gaseous ZrCl3I (name: trichloroiodozirconium) was studied in G0W0@ωB97X-D3(BJ)//ωB97X-D3(BJ) (remark: not checked against measurements), where its binding energy of occupied level 1 (counted from the highest, with levels of like energy grouped) equals 10.5 eV, its binding energy of occupied level 2 (counted from the highest, with levels of like energy grouped) equals 11.6 eV, its binding energy of occupied level 3 (counted from the highest, with levels of like energy grouped) equals 12.1 eV, its binding energy of occupied level 4 (counted from the highest, with levels of like energy grouped) equals 12.4 eV, its binding energy of occupied level 5 (counted from the highest, with levels of like energy grouped) equals 12.9 eV and its binding energy of occupied level 6 (counted from the highest, with levels of like energy grouped) equals 13.6 eV.

a V_O + H + F complex near the a-Al₂O₃/a-SiO₂ interface (at a depth of 0.6 Å in amorphous Al₂O₃ from interface 1) was studied in hybrid DFT (HSE06) (remark: one site in one model; shallow levels aren't counted; includes a wider rearrangement of the stack), where its stable charge with the Fermi level at the VBM of amorphous Al2O3 equals 2 e and its stable charge with the Fermi level at the CBM of amorphous Al2O3 equals 0.00 e.

Zn randomly substituted for Rh in Rh in Fm3̄m (c = 5.8/100 per lattice site, no phonons, direction-averaged) was studied in LDA + Kubo-Greenwood on PBEsol geometries, where its residual resistivity equals 18.4 μΩ cm and its residual resistivity per defect concentration equals 3.2 μΩ cm per % of sites.

Within rev-vdW-DF2, the reaction SiH(CH3)3* → Si(CH3)3* + H* on Mo(110) precovered with 10.7 O per nm² (1.12 nm² cell) (remark: this method missed its lab check on clean surfaces' barriers; the layer has a lower arrangement that the search missed; the barrier may be too high, as the path starts above the reactants' lowest state; the saddle has no imaginary mode on a rigid slab; the clean surface's value is doubtful; it binds differently on the clean surface) is found to have an energy of the transition state less that on the clean surface, both relative to the gas of -0.02 eV.

Within binary-encounter-Bethe (BEB) theory on Hartree-Fock orbitals with an ωB97M-V threshold, gaseous TeBr2 (name: tellurium dibromide) (remark: this method missed its lab check) is found to have a peak total electron-impact ionization cross section of 12.9 Å².

Within RPBE//r²SCAN+rVV10, the reaction 1/2 I2(g) → I(surface) on bare Nb(110) following iodine adsorption, 13.0 × 10¹⁴ cm⁻² I added (lateral cell area of 0.92 nm²) (remark: r2SCAN+rVV10 missed its lab check; a rebuilt layer, which a real surface needn't reach) is found to have a mean reaction energy (from zero up to this coverage) of -1.04 eV and a mean reaction energy (from 9.8 per nm² up to this coverage) of -0.08 eV.

Within r²SCAN+rVV10, the band of the twist of BH2 bonded to C and Si (one mode per cell) at the reacting site after the step BH3(g) → BH2* + H* (at the two atoms of one dimer (bare Si and bare C)) on bare Si(001) slab with the (2×1) reconstruction (lateral cell size 2.4 nm²) (remark: the product may have lower forms) is found to have a harmonic wavenumber of 436 cm-1.

Co on the Hf site in ordered Hf₀.₅Zr₀.₅O₂ in Pc (polar orthorhombic phase, Hf and Zr in alternate (001) planes, charge -3, spin 1, about C1 symmetry, nucleus: Co with 3 O at 2.02 to 2.09 Å, part of the defect and with the most spin) was studied in DD-PBE0 on HSE06 geometries (remark: not checked against measurements), where its quadrupole coupling eQVzz/h of ⁵⁹Co equals 42.5 MHz.

A Hf atom (bonded to 6 O at 2.02 to 2.71 Å and 1 N at 2.14 Å; bonded to the added N; 3.0 Å into the orthorhombic Hf0.5Zr0.5O2 from the electrode's outer plane that the polarization points away from) at N on O's site (1.3 Å outside the electrode's outer plane that the polarization points away from) in a stack of W(001)/orthorhombic Hf₀.₅Zr₀.₅O₂/W(001) stack with 6.0 extra O atoms per nm² was studied in r²SCAN ΔSCF (remark: atoms' shifts narrowly missed their lab check; one small model of the interface; the stack has a lower, rebuilt form; the oxide's binding energies are probably too high), where its difference of the Hf 4f binding energy from that of gaseous HfF4 (the solid's counted from the Fermi level, and the gas's from the vacuum level) equals -8.95 eV.

Within r²SCAN-D4//ωB97X-D3(BJ), the gas-phase ligand exchange InF3 + SnCl4 → InClF2 + SnCl3F (remark: not checked against measurements) is found to have a reaction enthalpy at 298 K of -31.5 kJ/mol.

hydrogen interstitial defect in amorphous Ga-Sn-Zn oxide of metal composition Ga:Sn:Zn = 1:2:4 (hydroxyl on Ga and Zn (O–metal distances 1.91 and 1.93 Å in that order), charge -1, closest O to H outside the hydroxyl at 1.6 Å) was studied in DFT (r2SCAN) (remark: a learned potential made the glass; this method's wavenumbers just missed their lab check), where its harmonic O-H stretch wavenumber equals 2971 cm-1, its O-H bond length equals 1.001 Å and its Bader charge of H equals 0.62 e.

Within r²SCAN+rVV10, one CO molecule in As₂Se₃ in the amorphous state (at the saddle point of the hop through one cell's limiting aperture, centered 2.24 Å from the closest atom of the undeformed glass, nearest contact C–As 2.77 Å) (remark: a learned potential made the glass; one of the path's saddles is unconfirmed, so the barrier may be too low; a lower path may be missing) is found to have a Bader charge of the molecule of -0.11 e, a bond length in the molecule of 1.144 Å, a largest displacement of an atom of the glass of 0.92 Å and a strain energy of the glass of 0.68 eV.

Within detailed balance with unit sticking on RPBE//rev-vdW-DF2, RuO4 adsorbed on Al/Ru-terminated RuAl(110) (remark: the same calculation in rev-vdW-DF2 missed its lab check on binding energies) is found to have a log10 of the desorption rate constant in s⁻¹ (200 °C) of -25.9, a log10 of the desorption rate constant in s⁻¹ (300 °C) of -18.3 and a log10 of the desorption rate constant in s⁻¹ (400 °C) of -13.1.

Within PBEsol ΔSCF on r²SCAN+rVV10 geometries, an O atom (in HO2; bonded to H and O, and to Zn of the surface; accepting an H bond from O, donating an H bond to O) of reacted H2O2 (split into HO2 (on Zn) and H (on O)) on (0001) face of wurtzite-structure ZnO after hydroxylation, carrying 5.6 OH bridges per nm² (surface concentration Γ = 0.92 nm⁻²) (remark: not checked against measurements; the slab has an unscreened polarization field; other products may be lower) is found to have a core-level O 1s binding-energy shift (relative to O bonded to H and O in gaseous H2O2) of -5.25 eV.

Within r²SCAN+rVV10, the reaction GeH3SiH3(g) → GeH2SiH3* + H* (dissociative adsorption) at the two atoms of one dimer (bare Ge and bare Ge) on clean Ge(001)-2×1 (2.56 nm² cell) (remark: not checked against measurements) is found to have an adsorption energy before reaction (negative if bound) of -0.61 eV and a reaction energy (from the separated reactants to the product) of -1.92 eV.

Within r²SCAN-D4/SMD//B3LYP-D4, the aqueous cleavage of the Si-Si bond of Si(SiH3)F2-SiH3 (a cluster model of silicon) by OH⁻ (4 further explicit waters, etchant at 1 mol/L, associative path) (remark: this method missed its lab check) is found to have a Gibbs energy of the reactant complex relative to the separated reactants (25 °C) of 21.3 kJ/mol, a Gibbs energy of the first transition state relative to the separated reactants (Si-O forms and 2 H transfers, 25 °C) of 19.5 kJ/mol, a Gibbs energy of the intermediate relative to the separated reactants (adduct, 25 °C) of -51.3 kJ/mol, a Gibbs energy of the second transition state relative to the separated reactants (Si-Si breaks and H transfer, 25 °C) of -6.4 kJ/mol and a Gibbs energy of the product complex relative to the separated reactants (25 °C) of -160.3 kJ/mol.

the reaction SiCl3I* → SiCl2I* + Cl* on Si/Ti-terminated C54-TiSi2(131) (axes a < b < c) was studied in RPBE//rev-vdW-DF2 (remark: it probably has a faster way to split; further bonds break past the saddle), where its energy of the transition state relative to the gas-phase reactant equals -0.65 eV.

the transition state for diffusion of C into the Al-terminated Al3Ti(110) surface (1.4 C atoms/nm², between its most stable site on the surface and that up to 2.15 Å deep) was studied in rev-vdW-DF2, where its vibrational frequency of C in the fixed host (lower of two modes across the path) equals 493 cm⁻¹ and its vibrational frequency of C in the fixed host (higher of two modes across the path) equals 606 cm⁻¹.

the aqueous cleavage of the Mo-O bond of MoO2(OH)-OMoO2OH (a cluster model of MoO3) by acid hydrolysis with H3O⁺ (6 further explicit waters, etchant at 1 mol/L, hydrolysis) was studied in r²SCAN-D4/SMD//B3LYP-D4 (remark: this method missed its lab check; the change with temperature is unreliable; the metal has fewer neighbors than in many solids, so may react far more easily than its film; the metal may hold too few waters; ωB97M-V's barriers on metals are below measured ones; forms with a further bridge, which can be much lower, were left out), where its log10 of the Eyring rate per bond in s⁻¹ (80 °C, 1 mol/L of etchant) equals 7.1 and its log10 of the Eyring rate per bond in s⁻¹ (160 °C, 1 mol/L of etchant) equals 6.2.

The F-O pair (F off-centre on a vacant Co site and interstitial O) in Co in Fm-3m (108-site supercell) was studied in RPBE on rescaled r²SCAN geometries (remark: not checked against measurements; may include binding to the vacancy beside F; the interaction reaches far, so further shells and periodic images may matter; only an order of magnitude, with no vibrational entropy), where its log10 of the equilibrium pairing constant (the pairs' concentration over the product of the lone atoms', all per host atom, in dilute solution at 100 °C) equals 14.0 and its log10 of the equilibrium pairing constant (the pairs' concentration over the product of the lone atoms', all per host atom, in dilute solution at 400 °C) equals 7.8.

Within LAK on r²SCAN geometries, an O atom (bonded to 3 In; 2.95 Å from the defect) at interstitial H (charge -1; as H on metal; nearest metals Ga at 1.8 Å, In at 1.9 Å, In at 3.0 Å, In at 3.6 Å and In at 3.7 Å) in amorphous indium-gallium oxide (1:1 In:Ga) (remark: such values missed their lab check; a learned potential made the glass; usually not the lowest form at this charge; includes a lasting rearrangement of the glass) is found to have a quadrupole coupling C_Q of ¹⁷O of -3.50 MHz.

Cr on C's site in 4H-SiC in P63mc (4H polytype, quasi-cubic (k) C site, neutral, 2 unpaired electrons, Cr relaxed off the site, like an interstitial beside a vacancy) was studied in DFT (r2SCAN), where its distance from Cr to Si (the 4th nearest Si among the neighbors of Cr and of its starting site) equals 2.64 Å and its stretching force constant between Cr and Si (the 4th nearest Si among the neighbors of Cr and of its starting site) equals 0.0 eV/Å².

Within rev-vdW-DF2//r²SCAN+rVV10, the reaction O-NbF4* + H2O → O-NbF3(OH)* + HF (co-reactant's ligand exchange; following O-H* + NbF5 → O-NbF4* + HF; the grafted Nb is bonded to one O and one OH of the surface) on α-cristobalite SiO₂(101) surface with 4.9 single silanol groups/nm² (periodic cell with a 1.63 nm² cross section) (remark: r2SCAN+rVV10 missed its lab check on barriers) is found to have an activation barrier (from the adsorbed state) of 0.87 eV, a transition-state energy (relative to the separated reactants) of -0.04 eV, a reverse barrier (from the adsorbed products) of 0.04 eV and an overall barrier (largest rise from any state to a later one, desorption included) of 1.33 eV.

A Ga atom (bonded to 4 O at 1.84 to 1.89 Å) (the higher in coupling of 2 such) in amorphous gallium-zinc oxide (2:1 Ga:Zn) (quenched structure 5, no defects) was studied in DFT (r2SCAN) (remark: such values missed their lab check; a learned potential made the glass), where its quadrupole coupling C_Q of ⁷¹Ga equals -12.5 MHz and its field-gradient asymmetry η equals 0.25.